Compound  Symmetry  Case  Method  Remark  Result
alpha-aluminum(III) oxide  No. 167  substitutional technetium on the aluminum site, charge +2, spin 1, about C1 symmetry, nucleus: O with 1 Tc at 1.87 Å and 3 Al at 1.91 to 2.11 Å, 1.87 Å from the atom with the most spin  PBEsol on HSE06 geometries  the sign means little, as η is near 1  quadrupole coupling eQVzz/h of ¹⁷O 2.66 MHz
monoclinic HfO2  P21/c  Si on Hf's site next to W on Hf's site, charge 0, spin 1, about C1 symmetry, nucleus: O with 1 W at 2.03 Å and 2 Hf at 2.05 to 2.14 Å, 2.03 Å from the atom with the most spin  r²SCAN on HSE06 geometries  -  quadrupole coupling eQVzz/h of ¹⁷O 1.98 MHz; net spin on the atom (in its Voronoi cell) 0.045 electrons